First-principles data

In5Ga3Al2Sb10 [Pm]
functional: DFT (r2SCAN)
remark: doubtful: the gap is so narrow that the bands may be inverted
orientationally averaged effective hole mass (harmonic average): 0.056 m0

CsRbSnBr₄Cl₂ [I4̄m2, #119]
functional: DFT (PBE)
remark: doubtful
orientationally averaged effective hole mass (harmonic average): 1.281 m0

ordered Cs₀.₅Li₁.₅S [P3̄m1, #164]
functional: mBJ
orientationally averaged effective hole mass (harmonic average): 3.443 m0

Al₂B₂PN₃ [P3m1, #156]
functional: DFT (PBE)
orientationally averaged effective hole mass (harmonic average): 0.391 m0